DFT results

HSE06-D3(BJ)//r2SCAN+rVV10 gives the reaction [C6H6N]* + GaCl3 → Cl* + [C6H6N]GaCl2 at a full inhibitor layer of aniline (bound by aniline + OH* → C6H6N* + H2O; 4.2 per nm²), less one molecule per cell, on amorphous HfO₂ with 6.7 OH/nm² (1.19 nm² surface unit cell) (remark: not checked against measurements; from a constrained structure, not a true saddle; one patch of a glass that a learned potential made) an apparent barrier (transition state vs. separated reactants) of -0.58 eV and an activation barrier from the adsorbed state of 0.64 eV.